Simulation summary

| Crystal | Symmetry | Case | Method | Result |
|---|---|---|---|---|
| BiCdO3 | R3 | - | AMSET without the carriers' screening of phonons (r2SCAN's bands fitted to HSE06's, with spin-orbit coupling) | μ_e (AMSET, 900 K) 2 cm²/(V s); maximum n-type power factor at 900 K (AMSET) 4.1 μW/(cm K²); S (AMSET, n_e = 10¹⁹ cm⁻³, T = 900 K) -484 μV/K; zT_max (n-type, 900 K, assumed κ_lat) 0.29; AMSET-calculated n-type mobility at 900 K along the axis with the second-highest mobility 1 cm²/(V s); polar optical phonon scattering rate of electrons in the pure crystal at 900 K 624.3 per ps |
| Cu₂ZnGeTeS₃ | P1 | temperature: 900, bands: hse06, carriers: electrons, doping: 19 | AMSET without the carriers' screening of phonons (r2SCAN's bands fitted to HSE06's, with spin-orbit coupling) | μ_e (AMSET, 900 K) 44 cm²/(V s); AMSET-calculated n-type mobility at 900 K along the axis with the second-highest mobility 42 cm²/(V s); fraction of electron scattering due to polar phonons in the pure crystal at 900 K 82 %; polar optical phonon scattering rate of electrons in the pure crystal at 900 K 73.4 per ps; AMSET carrier mobility at an n-type doping level of 10¹⁹ cm⁻³ and T = 900 K 35 cm²/(V s); σ (AMSET, n_e = 10¹⁹ cm⁻³, T = 900 K) 55 S/cm |
| strontium tungsten oxide SrW₂O₆ | C2/m | - | AMSET without the carriers' screening of phonons (r2SCAN's bands fitted to HSE06's, with spin-orbit coupling) | μ_e (AMSET, 900 K) 0.0 cm²/(V s); maximum n-type power factor at 900 K (AMSET) 2.2 μW/(cm K²); S (AMSET, n_e = 10¹⁹ cm⁻³, T = 900 K) -646 μV/K; zT_max (n-type, 900 K, assumed κ_lat) 0.19; AMSET-calculated n-type mobility at 900 K along the axis with the second-highest mobility 0.0 cm²/(V s); polar optical phonon scattering rate of electrons in the pure crystal at 900 K 1300.8 per ps |
| magnesium cadmium zinc selenide Mg₂CdZn₂Se₅ | C2 | temperature: 900, bands: hse06, carriers: electrons, doping: 19 | AMSET without the carriers' screening of phonons (r2SCAN's bands fitted to HSE06's, with spin-orbit coupling) | μ_e (AMSET, 900 K) 53 cm²/(V s); AMSET-calculated n-type mobility at 900 K along the axis with the second-highest mobility 53 cm²/(V s); fraction of electron scattering due to polar phonons in the pure crystal at 900 K 96 %; polar optical phonon scattering rate of electrons in the pure crystal at 900 K 165.6 per ps; AMSET carrier mobility at an n-type doping level of 10¹⁹ cm⁻³ and T = 900 K 46 cm²/(V s); σ (AMSET, n_e = 10¹⁹ cm⁻³, T = 900 K) 73 S/cm |
| Mg₂ZnBN₃ | P6₃/mmc | - | AMSET without the carriers' screening of phonons (r2SCAN's bands fitted to HSE06's, with spin-orbit coupling) | μ_e (AMSET, 900 K) 26 cm²/(V s); maximum n-type power factor at 900 K (AMSET) 3.4 μW/(cm K²); S (AMSET, n_e = 10¹⁹ cm⁻³, T = 900 K) -269 μV/K; zT_max (n-type, 900 K, assumed κ_lat) 0.25; AMSET-calculated n-type mobility at 900 K along the axis with the second-highest mobility 31 cm²/(V s); polar optical phonon scattering rate of electrons in the pure crystal at 900 K 211.7 per ps |
| orthorhombic Sr₂Si | - | temperature: 900, carriers: electrons, doping: 19 | AMSET, without screening, in r2SCAN with spin-orbit coupling | μ_e (AMSET, 900 K) 25 cm²/(V s); S (AMSET, n_e = 10¹⁹ cm⁻³, T = 900 K) -317 μV/K; maximum n-type power factor at 900 K (AMSET) 7.6 μW/(cm K²) |
| sodium gallium tungsten oxide NaGaW₂O₈ | P2/c | - | AMSET without the carriers' screening of phonons (r2SCAN's bands fitted to HSE06's, with spin-orbit coupling) | μ_e (AMSET, 900 K) 0.0 cm²/(V s); maximum n-type power factor at 900 K (AMSET) 0.8 μW/(cm K²); S (AMSET, n_e = 10¹⁹ cm⁻³, T = 900 K) -564 μV/K; zT_max (n-type, 900 K, assumed κ_lat) 0.07; AMSET-calculated n-type mobility at 900 K along the axis with the second-highest mobility 0.0 cm²/(V s); polar optical phonon scattering rate of electrons in the pure crystal at 900 K 958.0 per ps |
| WTeSe | P-3m1 | - | AMSET without the carriers' screening of phonons (r2SCAN's bands fitted to HSE06's, with spin-orbit coupling) | μ_e (AMSET, 900 K) 80 cm²/(V s); maximum n-type power factor at 900 K (AMSET) 84.4 μW/(cm K²); S (AMSET, n_e = 10¹⁹ cm⁻³, T = 900 K) -539 μV/K; zT_max (n-type, 900 K, assumed κ_lat) 3.16; AMSET-calculated n-type mobility at 900 K along the axis with the second-highest mobility 90 cm²/(V s); polar optical phonon scattering rate of electrons in the pure crystal at 900 K 16.6 per ps |
| Cu2Al2SeS3 | C2 | - | AMSET without the carriers' screening of phonons (r2SCAN's bands fitted to HSE06's, with spin-orbit coupling) | μ_e (AMSET, 900 K) 46 cm²/(V s); maximum n-type power factor at 900 K (AMSET) 18.8 μW/(cm K²); S (AMSET, n_e = 10¹⁹ cm⁻³, T = 900 K) -345 μV/K; zT_max (n-type, 900 K, assumed κ_lat) 0.74; AMSET-calculated n-type mobility at 900 K along the axis with the second-highest mobility 46 cm²/(V s); polar optical phonon scattering rate of electrons in the pure crystal at 900 K 101.0 per ps |
| strontium lanthanum oxide SrLa₂O₄ | Fd-3m | temperature: 900, carriers: electrons, doping: 19 | AMSET, without screening, in r2SCAN with spin-orbit coupling | μ_e (AMSET, 900 K) 3 cm²/(V s); S (AMSET, n_e = 10¹⁹ cm⁻³, T = 900 K) -420 μV/K; maximum n-type power factor at 900 K (AMSET) 4.1 μW/(cm K²) |
| Pb₂TeSe | R-3m | - | AMSET without the carriers' screening of phonons (r2SCAN's bands fitted to HSE06's, with spin-orbit coupling) | μ_e (AMSET, 900 K) 133 cm²/(V s); S (AMSET, n_e = 10¹⁹ cm⁻³, T = 900 K) -202 μV/K; AMSET-calculated n-type mobility at 900 K along the axis with the second-highest mobility 130 cm²/(V s); polar optical phonon scattering rate of electrons in the pure crystal at 900 K 115.4 per ps; fraction of electron scattering due to polar phonons in the pure crystal at 900 K 94 %; σ (AMSET, n_e = 10¹⁹ cm⁻³, T = 900 K) 238 S/cm |
| Be₂SnGeP₄ | I-4 | - | AMSET without the carriers' screening of phonons (r2SCAN's bands fitted to HSE06's, with spin-orbit coupling) | μ_e (AMSET, 900 K) 58 cm²/(V s); maximum n-type power factor at 900 K (AMSET) 66.9 μW/(cm K²); S (AMSET, n_e = 10¹⁹ cm⁻³, T = 900 K) -453 μV/K; zT_max (n-type, 900 K, assumed κ_lat) 1.67; AMSET-calculated n-type mobility at 900 K along the axis with the second-highest mobility 75 cm²/(V s); polar optical phonon scattering rate of electrons in the pure crystal at 900 K 51.3 per ps |